Calculated properties

GeHfSiO6 (P2) / DFT-PBEsol / average distance between Si and its 4 nearest neighbours 1.625 Å / average distance between Hf and its 4 nearest neighbours 1.926 Å
Sn₄Si₃Ge₅ (Cm, monoclinic) / DFT-PBEsol / average distance between Si and its 4 nearest neighbours 2.496 Å / average distance between Ge and its 4 nearest neighbours 2.539 Å
Y₂SiGeO₇ (Cm, monoclinic) / DFT-PBEsol / average distance between Si and its 4 nearest neighbours 1.645 Å / average distance between Ge and its 4 nearest neighbours 1.750 Å
SnSiGe₂O₈ (C2, monoclinic) / DFT-PBEsol / average distance between Si and its 4 nearest neighbours 1.630 Å / average distance between Ge and its 4 nearest neighbours 1.753 Å
InSi₂NbO₈ (I-4m2, tetragonal) / DFT-PBEsol (remark: doubtful) / average distance between Si and its 4 nearest neighbours 1.632 Å
Ge₃Si₂ (Cm, monoclinic) / DFT (LDA) / average distance between Si and its 4 nearest neighbours 2.377 Å
GeSi2N4 (P21/m) / DFT-PBEsol / average distance between Si and its 4 nearest neighbours 1.744 Å
SnSiGe₂ (Cm, monoclinic) / DFT-PBEsol / average distance between Si and its 4 nearest neighbours 2.475 Å / average distance between Ge and its 4 nearest neighbours 2.515 Å
Ge4SnSiN8 (Pm) / DFT-PBE / average distance between Si and its 4 nearest neighbours 1.800 Å / average distance between Sn and its 4 nearest neighbours 2.001 Å
SnSi₇ (Cm, monoclinic) / DFT-PBEsol / average distance between Si and its 4 nearest neighbours 2.397 Å / average distance between Sn and its 4 nearest neighbours 2.524 Å
Mg4Sn2SiGeN8 (P1) / DFT-PBEsol / average distance between Si and its 4 nearest neighbours 1.778 Å
Si₂GeO₆ (C2, monoclinic) / DFT-PBE / average distance between Si and its 4 nearest neighbours 1.632 Å / average distance between Ge and its 4 nearest neighbours 1.755 Å
Ge₃Si₅ (Cm, monoclinic) / DFT-PBEsol / average distance between Si and its 4 nearest neighbours 2.377 Å
SnSiO₄ (P2, monoclinic) / DFT-r2SCAN / average distance between Si and its 4 nearest neighbours 1.622 Å
SnSiGeN₄ (P2₁/m, monoclinic) / DFT-PBEsol / average distance between Si and its 4 nearest neighbours 1.762 Å / average distance between Sn and its 4 nearest neighbours 2.016 Å
GeSi₅N₈ (Pm, monoclinic) / DFT-PBE / average distance between Si and its 4 nearest neighbours 1.753 Å
Zn₄Si₃GeN₈ (P1, triclinic) / DFT-PBE / average distance between Si and its 4 nearest neighbours 1.772 Å
Ge3SnSi2N8 (C2) / DFT-PBEsol / average distance between Si and its 4 nearest neighbours 1.746 Å / average distance between Sn and its 4 nearest neighbours 2.001 Å
HfZrSiO6 (P1) / DFT-PBEsol / average distance between Si and its 4 nearest neighbours 1.632 Å
β-Y2Si2O7 (C2/m) / DFT-PBEsol / average distance between Si and its 4 nearest neighbours 1.640 Å
Si₇C (Cm, monoclinic) / DFT-r2SCAN / average distance between Si and its 4 nearest neighbours 2.286 Å / average distance between C and its 4 nearest neighbours 2.026 Å
Si₃Ge₃N₈ (Pm, monoclinic) / DFT-PBEsol / average distance between Si and its 4 nearest neighbours 1.750 Å / average distance between Ge and its 4 nearest neighbours 1.829 Å
Ge₆SiC₃ (Cm, monoclinic) / DFT (LDA) / average distance between Si and its 4 nearest neighbours 2.102 Å / average distance between C and its 4 nearest neighbours 2.022 Å
K₃AuSi₃Ge (Pmn2₁, orthorhombic) / DFT-r2SCAN / average distance between Si and its 4 nearest neighbours 2.483 Å